Simulation summary

* 2H-WS2 (P63/mmc) substitutionally doped with arsenic to 5.7×10²⁰ cm⁻³ (1.56% of the sulfur sites), bulk layered material, ordered neutral dopants, lattice constants fixed at pristine r2SCAN+rVV10 values, SOC neglected: r2SCAN on r2SCAN+rVV10 geometries (remark: the same calculation in HSE06 missed its lab check) optical effective mass along c (undoped host with as many holes in rigid bands) 0.928 m_e, optical effective mass perpendicular to c (undoped host with as many holes in rigid bands) 0.704 m_e